{"compound": "β′-NbRu(101)/PbFCl-type LaSF(001) stack", "method": "r²SCAN+rVV10", "remark": "this method failed a lab check: work of separation", "work of separation [J/m²]": 1.90}
{"compound": "AlB2-type YSi2(10-10)/chalcopyrite AgInTe2(001) stack", "method": "r²SCAN+rVV10", "remark": "this method failed a lab check: work of separation", "work of separation [J/m²]": 1.13}